Simulation summary

According to DFT (PBEsol), Ba4N4ClF (C2) has an energy of formation of -1.4 eV per atom. According to HSE06 hybrid DFT, a (010)-oriented surface of As$_{3}$B$_{2}$In$_{2}$P (Cm, monoclinic) (5.6 Å film) has an electron affinity of 4.7 eV.